{"compound": "BaLa2Zn3", "space_group": "P4/mmm", "system": "(101) surface, 14.3 Å film", "method": "HISS", "remark": "doubtful: it includes the strain energy of another functional's geometry", "surface energy per unit area [J m-2]": 0.87}
{"compound": "orthorhombic Ca3Ga2Ge2", "space_group": "Immm", "system": "(100) slab, 10.1 Å thick film", "method": "GGA-PBEsol", "surface energy per unit area [J m-2]": 1.11}
{"compound": "CdHgTe2", "space_group": "P3m1", "system": "(11-20) surface, 9.2 Å film", "method": "HSE03", "remark": "doubtful: it includes the strain energy of another functional's geometry", "surface energy per unit area [J m-2]": 0.15}
{"compound": "tetragonal Cr5Ir", "space_group": "P4/mmm", "system": "(110) slab, 6.0 Å thick film", "method": "r²SCAN", "remark": "doubtful: it includes the strain energy of another functional's geometry", "surface energy per unit area [J m-2]": 2.63}
{"compound": "tetragonal In2SnS", "space_group": "I-42d", "system": "(110) slab, 8.8 Å thick film", "method": "GGA-PBEsol", "surface energy per unit area [J m-2]": 0.39}
{"compound": "tetragonal Sr4Au2N", "space_group": "I4/mmm", "system": "(100) slab, 7.6 Å thick film", "method": "MACE-MPA-0 (machine-learned potential)", "surface energy per unit area [J m-2]": 0.36}
{"compound": "hexagonal close-packed tin", "system": "(0001) slab, 10.6 Å thick film", "method": "PET-OMAD-S (machine-learned potential)", "surface energy per unit area [J m-2]": 0.34, "lab value": "Sn (I41/amd): mean surface energy 0.68 J/m² (solid at melting point)"}
{"compound": "rhombohedral Pt3B2", "space_group": "R-3c", "system": "(10-10) slab, 3.4 Å thick film", "method": "PET-OMAD-S (machine-learned potential)", "surface energy per unit area [J m-2]": 1.51}
{"compound": "tetragonal Hf4CN", "space_group": "I4_1md", "system": "(100) slab, 11.3 Å thick film", "method": "PET-OMat-S (machine-learned potential)", "surface energy per unit area [J m-2]": 1.93}
{"compound": "TiNi2Ga", "space_group": "P4/mmm", "system": "(110) surface, 8.5 Å film", "method": "r²SCAN", "surface energy per unit area [J m-2]": 1.32}
{"compound": "monoclinic Ca2Rh2Sb", "space_group": "C2/c", "system": "(100) slab, 9.6 Å thick film", "method": "HSE", "remark": "doubtful: it includes the strain energy of another functional's geometry", "surface energy per unit area [J m-2]": 1.10}
{"compound": "monoclinic WMoSiGe3", "space_group": "Cm", "system": "(010) slab, 6.5 Å thick film", "method": "MACE-MPA-0 (machine-learned potential)", "surface energy per unit area [J m-2]": 2.02}
{"compound": "tetragonal Mg2LaPt2", "space_group": "I4/mmm", "system": "(100) slab, 8.1 Å thick film", "method": "LDA", "remark": "doubtful: it includes the strain energy of another functional's geometry", "surface energy per unit area [J m-2]": 1.24}
{"compound": "monoclinic Pb3SeTe2", "space_group": "C2/c", "system": "(010) slab, 13.4 Å thick film", "method": "PET-OMat-S (machine-learned potential)", "surface energy per unit area [J m-2]": 0.23}
{"compound": "tetragonal Sr4Mg3", "space_group": "I4/mmm", "system": "(110) slab, 8.6 Å thick film", "method": "r²SCAN", "surface energy per unit area [J m-2]": 0.43}
{"compound": "rhombohedral Cu6Al", "space_group": "R-3m", "system": "(0001) slab, 14.3 Å thick film", "method": "PET-MAD-S 1.6 (machine-learned potential)", "surface energy per unit area [J m-2]": 1.60}